DFT results

crystal; space group; functional; remark; result
rhombohedral Na3Tl3MnCl8; No. 166; r²SCAN+U+rVV10; -; "mean Bader charge on sodium atoms 0.88 e; mean Bader charge on thallium atoms 0.73 e; mean Bader charge on manganese atoms 1.46 e; mean Bader charge on chlorine atoms -0.79 e"
monoclinic CaMg11Zn; No. 12; r²SCAN; -; "real dielectric function ε1(633 nm) -27; ε2 at 633 nm 15"
BaLa3Ru; Amm2; r²SCAN; -; cell volume per atom 39.1 A^3/atom
YSc2RhIn3Ge2; Amm2; r²SCAN; metallic, and in good metals electrons carry most of the heat; "K/G 1.67; speed of sound (longitudinal) 4.96 km s⁻¹; sound velocity vT (shear mode) 2.86 km s⁻¹; mean sound speed 3.18 km s⁻¹; Debye temperature (ΘD) 346 K; minimum lattice contribution to the thermal conductivity 0.79 W/(m K)"